Computed values

interstitial O near the interface of SiO2 on the polar faces of 4H-SiC, 7.2 Å into the 4H-SiC from interface 1, the Si face, (0001), of 4H-SiC against SiO2, bonded to 1 C + 2 Si at charge +2, bonded to 4 Si at charge -2; DFT-HSE06 (remark: one site in one model); net spin moment (charge state -2) 0.00 μB; length of the O atom's shortest bond, to Si (charge state -2) 1.773 Å; intrinsic atomic orbital (IAO) charge of the O atom (charge state -2) -0.90 e
V_O near the interface of amorphous Al2O3 deposited on monolayer MoS2, 2.1 Å from interface 1 in a-Al2O3, coordinated by 3 Al; HSE06+D3(BJ) (remark: one site in one model); net spin moment (charge state 0) 0.00 μB; shortest distance across the vacancy, Al-Al (charge state 0) 2.90 Å